DFT results

Crystal, Space group, Theory, D(EF) [per eV per atom]
IrO8P2Rb, R-3, r2SCAN, 0.20
YSc4S5, Immm, r2SCAN, 0.51
Ba4PdSn, C2/c, r2SCAN, 0.67
As2Pd4SnSr, P4/mmm, r2SCAN, 0.39